crystal & symmetry & method & result \\
\hline
potassium mercury ruthenium bromide KHg₂RuBr₈ & P1̄ & r2SCAN+rVV10 & electron effective mass parallel to the layers 5.8 m_0; conduction-band density-of-states effective mass 2.8 m_0; conduction band effective density of states Nc at 300 K 1.2e+20 cm⁻³; E(next same-spin CB) − E(lowest CB) 0.78 eV; spin splitting between the conduction band edges 0.82 eV; hole eff. mass 2.6 m_0 \\
MgAu2Ga & P63/mmc & r²SCAN & reflectivity at 450 nm 57 %; reflectivity at 550 nm 67 %; reflectivity at 633 nm 65 %; reflectivity at 650 nm 65 % \\
potassium praseodymium telluride KPrTe₄ & P4/nbm & r2SCAN+rVV10 & electron effective mass m* 0.52 m_0 \\
gold silver antimonide Au₂AgSb & Pmc2₁ & r²SCAN & CIELAB lightness L* 87; color coordinate a* 0.00; CIELAB yellow-blue coordinate b* 5; metric chroma C*ab 5 \\